The (100) surface of Cu2MnSiS4 [I-42m] (7.9 Å film) was studied in PET-OMat-S (machine-learned potential), where its surface energy per unit area equals 0.87 J/m^2.
Within hybrid DFT (HSE06), the (101) surface of La2Ta2O5Se2 [I4/mmm] (4.0 Å film) (remark: doubtful: it includes the strain energy of another functional's geometry) is found to have a surface energy per unit area of 0.75 J/m^2.
Within hybrid DFT (HSE06), the (110) surface of W2Pt3Pd [Pmm2] (6.8 Å film) (remark: doubtful: it includes the strain energy of another functional's geometry) is found to have a surface energy per unit area of 2.29 J/m^2.
Within DFT (r2SCAN), the (001) surface of Ta4InSe4S4 [F-43m] (10.4 Å film) is found to have a surface energy per unit area of 0.29 J/m^2.
a Sc$_{4}$Pt$_{2}$AuAg(11-20) slab [R-3m] (11.7 Å thick film) was studied in HISS (remark: doubtful: it includes the strain energy of another functional's geometry), where its surface energy per unit area equals 1.25 J/m^2.
Within hybrid DFT (HSE06), an ordered YTe$_{0.5}$Se$_{0.5}$(11-20) slab [P6$_{3}$/mmc] (10.2 Å thick film) (remark: doubtful: it includes the strain energy of another functional's geometry) is found to have a surface energy per unit area of 0.91 J/m^2.
Within HISS, a Ti$_{6}$CuTe$_{2}$(10-10) slab [P-62m] (6.1 Å thick film) (remark: doubtful: it includes the strain energy of another functional's geometry) is found to have a surface energy per unit area of 1.49 J/m^2.
an Au$_{2}$Ag$_{3}$(001) slab [C2/m] (9.1 Å thick film) was studied in r²SCAN+SOC (remark: doubtful: it includes the strain energy of another functional's geometry), where its surface energy per unit area equals 1.14 J/m^2.
a LaRh$_{2}$SbAs(100) slab [P4/nmm] (4.4 Å thick film) was studied in DFT (LDA) (remark: doubtful: it includes the strain energy of another functional's geometry), where its surface energy per unit area equals 1.15 J/m^2.
Within hybrid DFT (HSE06), a ZrAg$_{2}$(100) slab [I4/mmm] (7.0 Å thick film) (remark: doubtful: it includes the strain energy of another functional's geometry) is found to have a surface energy per unit area of 1.66 J/m^2.
Within DFT-PBEsol, a CrB-type YGe(100) slab (4.2 Å thick film) is found to have a surface energy per unit area of 1.60 J/m^2.
Within DFT (r2SCAN), the (010) surface of Pd4Au3Sn2 [C2/m] (8.3 Å film) is found to have a surface energy per unit area of 1.12 J/m^2.
Within DFT-PBEsol, a Hf$_{3}$RuPd$_{2}$(110) slab [P4/mmm] (4.5 Å thick film) is found to have a surface energy per unit area of 1.74 J/m^2.
Within PET-OMat-S (machine-learned potential), the (10-11) surface of UB2 [P6/mmm] (11.0 Å film) is found to have a surface energy per unit area of 2.00 J/m^2.
Within DFT (r2SCAN), a LaCuNiGe$_{2}$(100) slab [I-4m2] (6.3 Å thick film) is found to have a surface energy per unit area of 1.45 J/m^2.
a ZnGaAsS(11-20) slab [R3m] (13.7 Å thick film) was studied in hybrid DFT (HSE06), where its surface energy per unit area equals 0.54 J/m^2.
Within r²SCAN+SOC, the (010) surface of TiMo3 [Cmmm] (6.7 Å film) is found to have a surface energy per unit area of 2.83 J/m^2.
a ScS(11-20) slab [P6$_{3}$/mmc] (3.6 Å thick film) was studied in DFT-PBEsol, where its surface energy per unit area equals 1.01 J/m^2.
a NbNi(110) slab [P4/mmm] (9.6 Å thick film) was studied in optB88-vdW (remark: doubtful: it includes the strain energy of another functional's geometry), where its surface energy per unit area equals 2.37 J/m^2.
a BaAg$_{2}$GeS$_{4}$(010) slab [I222] (10.3 Å thick film) was studied in PBEsol+D3(BJ) (remark: doubtful: it includes the strain energy of another functional's geometry), where its surface energy per unit area equals 0.68 J/m^2.
Within r²SCAN+SOC, the (100) surface of CaZn2GaSi [I-4m2] (4.0 Å film) is found to have a surface energy per unit area of 0.86 J/m^2.
a HfNb$_{2}$N(101) slab [P4/nmm] (9.3 Å thick film) was studied in DFT (r2SCAN), where its surface energy per unit area equals 2.43 J/m^2.
Within hybrid DFT (HSE06), a SrGeTeO$_{6}$(11-20) slab [P312] (7.6 Å thick film) is found to have a surface energy per unit area of 1.22 J/m^2.
a GaAl$_{2}$N$_{3}$(100) slab [I-4m2] (4.7 Å thick film) was studied in hybrid DFT (HSE06), where its surface energy per unit area equals 2.37 J/m^2.
a Nb$_{2}$IrPd(110) slab [P4/mmm] (7.9 Å thick film) was studied in PET-MAD-S 1.6 (machine-learned potential), where its surface energy per unit area equals 2.44 J/m^2.
a ZrIr$_{2}$Zn(110) slab [Fm-3m] (8.9 Å thick film) was studied in r²SCAN-L (remark: doubtful: it includes the strain energy of another functional's geometry), where its surface energy per unit area equals 1.85 J/m^2.
a Hf$_{4}$TaN$_{4}$(101) slab [I4/m] (11.4 Å thick film) was studied in r²SCAN+SOC (remark: doubtful: it includes the strain energy of another functional's geometry), where its surface energy per unit area equals 2.59 J/m^2.
Within DFT-PBEsol, an ordered In$_{0.2}$Al$_{0.8}$P$_{0.2}$Sb$_{0.8}$(100) slab [I-4] (19.2 Å thick film) is found to have a surface energy per unit area of 0.91 J/m^2.
an Au$_{3}$Al$_{2}$(0001) slab [R-3m] (10.3 Å thick film) was studied in OFR2 (remark: doubtful: it includes the strain energy of another functional's geometry), where its surface energy per unit area equals 0.95 J/m^2.
Within DFT (r2SCAN), the (110) surface of BaAgSbSe3 [P21/m] (11.3 Å film) (remark: doubtful: it includes the strain energy of another functional's geometry) is found to have a surface energy per unit area of 0.39 J/m^2.
The (110) surface of CoCrO4 [Cmcm] (4.5 Å film) was studied in DFT (r2SCAN), where its surface energy per unit area equals 0.56 J/m^2.
Within HISS, a Sr$_{2}$Cu(110) slab [I4/mmm] (8.0 Å thick film) (remark: doubtful: it includes the strain energy of another functional's geometry) is found to have a surface energy per unit area of 0.40 J/m^2.